First-principles data

0°-aligned heterobilayer with a MoS2 bottom layer, a WS2 top layer and the stacking sequence AbA CaC, stacking order: bottom → top, anions: uppercase, lattices: strained to match, doping: symmetric dual gate, carrier temperature: 300 K, geometry: fixed by r2SCAN+rVV10 (remark: not checked against measurements) => fraction of the doped electrons in layer 1 from the bottom at n = 0.3×10¹³ cm⁻² 1, fraction of the doped electrons in layer 2 from the bottom at n = 0.3×10¹³ cm⁻² 0.00, fraction of the doped electrons in layer 1 from the bottom at n = 1×10¹³ cm⁻² 1, fraction of the doped electrons in layer 2 from the bottom at n = 1×10¹³ cm⁻² 0.00, fraction of the doped electrons in layer 1 from the bottom at n = 3×10¹³ cm⁻² 0.89, fraction of the doped electrons in layer 2 from the bottom at n = 3×10¹³ cm⁻² 0.11
NiO bulk (Fm-3m), etch reaction NiO(s) + 2 Hacac(g) → Ni(acac)2(g) + H2O(g) by RPBE//r2SCAN+rVV10 (remark: only r2SCAN+rVV10 has a lab check's verdict; another spin state is close in energy) => energy change of the overall reaction per etched atom -0.69 eV
wurtzite GaN with B on 16.7% of the cation sites, (0001) film at -2% biaxial strain, one quasi-random Ga40B8N48 cell, lowest unconstrained path found for polarization reversal in 48 formula units by DFT (PBEsol) (remark: not checked against measurements) => energy barrier to polarisation reversal, ΔE_b 114.1 meV per formula unit
bare Co(0001), Cl atom (bonded to 3 Co of the surface) of reacted MoCl5 (split into Cl4Mo (on Co) and Cl (on Co)), coverage 1.19 per nm² by RPBE ΔSCF on r2SCAN+rVV10 geometries (remark: its lab check passed, but had no case like this; other products may be lower) => Cl 2p3/2 core-level binding energy relative to E_F (calibrated against one experimental peak) 198.55 eV
wurtzite AlN with Mg on 12.5% of the cation sites and W on 4.17% of the cation sites, stress-free, one quasi-random Al40Mg6W2N48 cell by DFT (PBEsol) => piezoelectrically stiffened longitudinal sound velocity along the c axis 9.17 km/s
monoclinic ZrO2 (P21/c), Cr on Zr's site, net spin 1 μB at charge +1 and 2 μB at charge 0 by hybrid DFT (HSE06) => (+1/0) thermodynamic transition level above the valence band edge 0.92 eV, donor ionization energy (+1/0) 4.37 eV
bond scission of adsorbed SiH2N(CH3)2 that gives N(CH3)2* and SiH2* on Si-terminated C54-type TiSi2(111) by harmonic transition-state theory on r2SCAN+rVV10//rev-vdW-DF2 (remark: the same calculation in rev-vdW-DF2 missed its lab check on barriers) => 200 °C forward rate constant, log10(k/s⁻¹) 6.3, 300 °C forward rate constant, log10(k/s⁻¹) 7.6, 400 °C forward rate constant, log10(k/s⁻¹) 8.6, log10 of the reverse reaction rate per site in s⁻¹ at unit coverages and 300 °C 8.9
amorphous Si3N4 with 4.3 NH2 and 4.3 NH per 100 Å² of surface, reaction C5H9O2* + H2O → tBuCOOH + OH* at a full inhibitor layer of pivalic acid (bound by tBuCOOH + NH2* → C5H9O2* + NH3; 3.4 per nm²), surface cell area 1.16 nm² by ωB97M-V//r2SCAN+rVV10 (remark: r2SCAN+rVV10 missed its lab check on layers' densities and losses; a higher saddle may lie on the way; its edge-sharing tetrahedra may be unusually reactive; one patch of a glass that a learned potential made; the slab has a lower form) => activation energy from the adsorbed state 1.09 eV, transition-state level, with the zero of energy at the separated reactants 0.67 eV